crystal	space group	system	functional	remark	result
monoclinic Sr6SeS5	C2/m, #12	Se_i center	r2SCAN+rVV10 with HSE06 band edges	further charges may be stable	trap level E_t − E_v (2+/0) 0.41 eV; trap depth E_c − E_t (2+/0) 2.94 eV
tetragonal CaZrV2O8	I-4m2, #119	antisite vanadium on the Zr sublattice	hybrid DFT (HSE06)	-	trap level E_t − E_v (+/0) 1.15 eV; trap depth E_c − E_t (+/0) 2.83 eV; trap level E_t − E_v (0/-) 2.00 eV; trap depth E_c − E_t (0/-) 1.98 eV
monoclinic AsS2	P21, #4	V_As center, 2a site at (0.27, 0.28, 0.94)	r2SCAN+rVV10 with HSE06 band edges	From another starting structure this defect rearranged the whole cell, so a lower form exists, its energies are upper limits, and its levels may be wrong	trap level E_t − E_v (+/-) 1.08 eV; trap depth E_c − E_t (+/-) 0.97 eV
chalcopyrite AgGaTe2	-	V_Ag center	r2SCAN+rVV10 with HSE06 band edges	-	trap level E_t − E_v (0/-) 0.03 eV